First-principles data

Formula	Symmetry	System	Functional	Remark	Result
β-silicon nitride	-	Fe interstitial, net spin 2 μB at charge -2 and 1 μB at charge -3	r²SCAN	the same atoms are lower as another defect; may be a broken-symmetry spin state; such barriers missed their lab check, and real ones can be far lower	classical barrier for electron capture at charge state -2 (configuration-coordinate diagram) 0.20 eV; nonradiative electron capture barrier in the Marcus approximation, charge state -2 before capture 0.17 eV
monoclinic HfO2	P21/c	Al on Hf's site next to interstitial H, net spin 1 μB at charge -1 and 0 μB at charge -2, in a metastable form at charge -2	HSE	one charge is never the lowest (negative U); a lower electronic state was found; one charge would lose its carrier to a band; depends on the cell's size; such barriers missed their lab check, and real ones can be far lower	classical barrier for electron capture at charge state -1 (configuration-coordinate diagram) 0.22 eV; nonradiative electron capture barrier in the Marcus approximation, charge state -1 before capture 0.21 eV
diamond cubic Si	Fd-3m	interstitial Sc, net spin 2 μB at charge +1 and 3 μB at charge 0	HISS	the spin is unsure; from an extrapolated curve; such barriers missed their lab check, and real ones can be far lower	classical barrier for electron capture at charge state +1 (configuration-coordinate diagram) 0.12 eV
gallium nitride (GaN)	-	Si dopant on a N site, net spin 0 μB at charge +3 and 1 μB at charge +2	HISS	it has rearranged away from the named sites; one charge is never the lowest (negative U); the same atoms are lower as another defect; from an extrapolated curve; such barriers missed their lab check, and real ones can be far lower	classical barrier for electron capture at charge state +3 (configuration-coordinate diagram) 0.93 eV
4H-silicon carbide	-	missing Si atom adjacent to a missing C atom, on the hexagonal site of C and the quasi-cubic site of Si, net spin 0 μB at charge -2 and 1 μB at charge -3	DD-r²SCAN	such barriers missed their lab check, and real ones can be far lower	classical barrier for electron capture at charge state -2 (configuration-coordinate diagram) 0.01 eV; nonradiative electron capture barrier in the Marcus approximation, charge state -2 before capture 0.01 eV
alpha-quartz silica	-	Re dopant on a Si site, net spin 1 μB at charge 0 and 2 μB at charge -1, in a metastable form at charge -1	r²SCAN	from an extrapolated curve; such barriers missed their lab check, and real ones can be far lower	classical barrier for electron capture at charge state 0 (configuration-coordinate diagram) 0.01 eV